DFT results

At the HSE06 level, 2H-MoSe₂ shows a calculated Eg^dir of 1.82 eV. Measurements on it find a smallest direct gap of 1.6 eV (2H). At the r2SCAN level, Hf₄Cr₃Na₂Si₃O₂₄ [No. 2] shows a bulk modulus of 45 GPa. At the HSE06 level, MgFrF₃ [No. 221] shows a volume per atom of 15.6 A^3/atom. According to r²SCAN+rVV10, LiGe₂Br₅(001) [No. 44] has a surface energy σ of 0.15 J/m^2. At the HSE06 with spin-orbit coupling where it matters, at 300 K level, Cu2InGaO4 [P-3m1] shows an electron density-of-states effective mass (HSE06) of 0.46 m_e. According to r2SCAN, IrMg₃O₆ [No. 148] has a magnetic moment per atom of 0.00 μ_B/atom. At the HSE06 level, WCoYO₆ [No. 33] shows a calculated band-gap energy of 3.19 eV. According to HSE06, AgUS3 [Pnma] has a calculated band-gap energy of 1.54 eV. At the r2SCAN level, Ta₇Hf₃C₆ [No. 6] shows a bulk modulus of 249 GPa. According to r2SCAN, V₂CaO₆(112) [No. 31] (remark: may be polar) has a surface energy σ of 0.60 J/m^2. At the Boltzmann equation in PET-OMat, on a structure that the potential relaxed and DFT didn't level, Mo₂O₃ [No. 167] (temperature: 300, grain: 20) shows a relative weight of the Wigner coherence term in κ_lat at 300 K (BTE with an ML interatomic potential) of 0.67 %, a four-phonon scattering fraction for heat-carrying phonons at 300 K (BTE, MLIP) of 2.0 %, a thermal-conductivity-weighted median phonon mean free path at 300 K from the BTE with a machine-learning interatomic potential of 176.7 nm, a phonon thermal conductivity along a at 300 K from the BTE with MLIP force constants of 34.13 W/mK, a b-axis lattice thermal conductivity at 300 K (machine-learned interatomic potential, phonon BTE) of 34.13 W/mK and a κL along c at 300 K (MLIP-BTE) of 34.25 W/mK. At the r2SCAN level, rhombohedral perovskite AlBiO₃ shows a magnetic moment per atom of 0.00 μ_B/atom.